interstitial H near the interface of SiO2 on relaxed Si0.5Ge0.5(001), 0.3 Å into the Si0.5Ge0.5 from interface 1, bonded to 2 Si at charge +1, bonded to 1 Si at charge -1 / r2SCAN meta-GGA (remark: one site in one model; shallow levels aren't counted) / stable charge with the Fermi level at the VBM of Si0.5Ge0.5 1 e / stable charge with the Fermi level at the CBM of Si0.5Ge0.5 -1 e